At the HLE17 level, neutral antisite S on the Sn sublattice in monoclinic Ag2 Cd1 S2 Se2 Sn1 (C2, No. 5) (calculated in a cell of 32 atoms) shows a theoretical largest gap near EF of 0.313 eV and a theoretical E_gap (HOMO-LUMO) of 0.313 eV.
According to HSE06, monoclinic Co2 O7 P2(010) (P2_1/c, No. 14) (9.7 Å thick) (remark: not the ground state) has a γ_surf of 0.5 J/m².
At the PBEsol level, hexagonal As2 Hf4 P1 Sb1 (P-6m2, No. 187) (remark: without LO-TO splitting) shows a maximum zone-center phonon frequency (no LO-TO splitting) of 312 1/cm.
According to LDA, a two-dimensional crystal of monoclinic Pt1 S2 Se2 V1 (C2/m, No. 12) (layer number N = 1) (remark: doubtful) has a work function Φ of 5.6 eV.
According to HSE06, Re substituting for Mo (8-fold site) in Mo5Ge3C (P63/mcm) (1 in 20) has a substitution energy E_sub of 0.6 eV.
According to PBEsol, tetragonal Hf2 Sn1(001) (I4/mmm, No. 139) (4.8 Å thick) has a γ_surf of 2.5 J/m².
According to HSE06, monoclinic Ag1 In1 Te3 Zn1(010) (Cm, No. 8) (4.5 Å thick) has an average nearest-neighbor distance of 2.643 Å, a film thickness measured between the outermost atomic centers of 2.907 Å and a smallest interatomic separation of 2.581 Å.
According to RPA@r2SCAN, Na2MnH6 (Fm-3m) (remark: doubtful: it includes the strain energy of another functional's geometry) has a formation energy per atom of -0.1 eV per atom.
At the HSE06 level, rhombohedral Cd1 Te4 Zn3(11-20) (R3m, No. 160) (6.5 Å thick) shows a γ_surf of 0.3 J/m².
At the PBEsol level, the (010) surface of Zr2CoSi (Pmc21) (5.3 Å film) shows a work function Φ of 4.3 eV.
According to PET-OMat-S (machine-learned potential), a Zn atom occupying an Al lattice site (site 2 of 2) in orthorhombic Al3 Ga2 N5 (Imm2, No. 44) (site fraction 1/15) has a substitution energy E_sub of 3.7 eV.
According to HISS, tetragonal Co1 Ir1 Mo2 (P4/mmm, No. 123) has a theoretical band gap Eg of 0.0 eV.
At the HSE03 level, tetragonal Pt3 Rh2(001) (I4/mmm, No. 139) (9.7 Å thick) shows a work function Φ of 5.7 eV.
At the PBEsol level, cubic Cu1 O1 Pd3 (Pm-3m, No. 221) shows an atomic volume of 14 A^3/atom.
According to HSE06, the (110) surface of Pb3Sn2S4Se (I4mm) (11.7 Å film) has an E_vac − E_VBM of 4.1 eV.
According to r2SCAN, a neutral C-on-Si antisite (next to 1 C) in Si3CGe2 (C2221) (24-atom cell) (remark: doubtful: the result may have an error that comes from the set-up or the analysis) has an average outward displacement of the defect's nearest neighbors of -0.282 Å.